DFT results

| compound | space group | system | method | result |
|---|---|---|---|---|
| ordered PbTi<sub>0.5</sub>Hf<sub>0.5</sub>O<sub>3</sub> | P4/mmm, no. 123 | external pressure of 2 GPa | r2SCAN | lattice constant a 4.034 Å; lattice constant c 7.990 Å; density 9.408 g/cm³; mean distance to the nearest neighbour 2.138 Å; shortest distance from O to its first shell of neighbours 1.915 Å; longest distance from O to its first shell of neighbours 2.080 Å |
| K<sub>3</sub>CrV<sub>2</sub>O<sub>8</sub> | P-3m1, no. 164 | - | PBE+U | lattice constant a 5.728 Å; lattice constant c 7.543 Å |
| ordered W<sub>0.75</sub>Mo<sub>0.25</sub>O<sub>3</sub> | P4mm, no. 99 | external pressure of 16 GPa | PBEsol | lattice constant a 7.336 Å; lattice constant c 3.817 Å; density 6.786 g/cm³; mean distance to the nearest neighbour 1.791 Å; longest distance from Mo to its first shell of neighbours 1.852 Å; change in volume -7.641 % |
| Bi2OSCl2 | P-4m2 | - | PBEsol | lattice constant a 4.183 Å; lattice constant c 7.324 Å; density 6.957 g/cm³; mean distance to the nearest neighbour 2.758 Å |
| Ta<sub>3</sub>VS<sub>10</sub> | Pmm2, no. 25 | external pressure of 4 GPa | PBE | lattice constant a 4.558 Å; lattice constant b 8.683 Å; lattice constant c 7.477 Å; density 5.130 g/cm³; mean distance to the nearest neighbour 2.295 Å; shortest distance from Ta to its first shell of neighbours 2.247 Å |
| Fe<sub>2</sub>CuNi<sub>5</sub> | Pmmm, no. 47 | under biaxial strain of +0.5% in the (001) plane | PBE | lattice constant a 3.525 Å; lattice constant b 3.598 Å; lattice constant c 7.141 Å; density 8.594 g/cm³; mean distance to the nearest neighbour 2.496 Å; shortest distance from Cu to its first shell of neighbours 2.518 Å |
| ordered InP<sub>0.5</sub>Sb<sub>0.5</sub> | R3m, no. 160 | external pressure of 4 GPa | PBEsol | lattice constant a 4.269 Å; lattice constant c 21.09 Å; density 5.724 g/cm³; mean distance to the nearest neighbour 2.561 Å; shortest distance from In to its first shell of neighbours 2.493 Å; longest distance from In to its first shell of neighbours 2.745 Å |
| MoSiC<sub>2</sub> | P6<sub>3</sub>mc, no. 186 | under biaxial strain of +1% in the (0001) plane | PBEsol | lattice constant a 3.123 Å; lattice constant c 11.05 Å; density 5.267 g/cm³; mean distance to the nearest neighbour 1.935 Å; shortest distance from Si to its first shell of neighbours 1.889 Å; longest distance from Si to its first shell of neighbours 1.941 Å |
| SbAlO<sub>3</sub> | P4mm, no. 99 | external pressure of 1 GPa | rev-vdW-DF2 | lattice constant a 3.587 Å; lattice constant c 4.443 Å; density 5.715 g/cm³; mean distance to the nearest neighbour 1.909 Å; shortest distance from O to its first shell of neighbours 1.766 Å; longest distance from O to its first shell of neighbours 1.881 Å |
| ordered WS<sub>1.75</sub>Se<sub>0.25</sub> | P3m1, no. 156 | under uniaxial strain of +1.6% in the [1-100] direction | PBE+D3(BJ) | lattice constant a 3.203 Å; lattice constant c 24.36 Å; density 8.045 g/cm³; mean distance to the nearest neighbour 2.419 Å; shortest distance from Se to its first shell of neighbours 2.521 Å; longest distance from Se to its first shell of neighbours 2.533 Å |
| AgCuCl<sub>2</sub> | R-3m, no. 166 | - | PBEsol | lattice constant a 3.581 Å; lattice constant c 19.17 Å; density 5.670 g/cm³; mean distance to the nearest neighbour 2.555 Å; shortest distance from Cu to its first shell of neighbours 2.492 Å; longest distance from Cu to its first shell of neighbours 2.492 Å |
| Ru<sub>2</sub>Co<sub>3</sub>Al<sub>5</sub> | P-6m2, no. 187 | - | PBE | lattice constant a 2.718 Å; lattice constant c 21.46 Å; density 6.215 g/cm³; mean distance to the nearest neighbour 2.561 Å |